Computed values

Formula	Symmetry	System	Functional	Isomer shift against Ir metal (Ir) [mm/s]	Quadrupole splitting (Ir) [mm/s]	Field gradient Vzz (Ir) [×10²¹ V/m²]	Field gradient's asymmetry (Ir)
La4IrAu2	No. 12	193Ir Mössbauer effect	r2SCAN	3.64	3.22	20.6	0.28
Y5Ir2Sn	No. 140	193Ir Mössbauer effect	r2SCAN	2.37	-2.11	-13.4	0.37
double perovskite NaLa2IrO6	-	193Ir Mössbauer effect	r2SCAN	0.00	3.78	24.5	0.13
Ca4IrBi	No. 15	193Ir Mössbauer effect	r2SCAN	1.51	-4.82	-30.7	0.32
SnIrO4	No. 65	193Ir Mössbauer effect	r2SCAN	-1.03	-2.33	-15.1	0.13
Ce2CrIrP2O2	No. 115	193Ir Mössbauer effect	r2SCAN	-0.11	1.61	10.4	0.00
CaIrF6	R-3	193Ir Mössbauer spectrum	r2SCAN	-1.76	7.09	46.0	0.00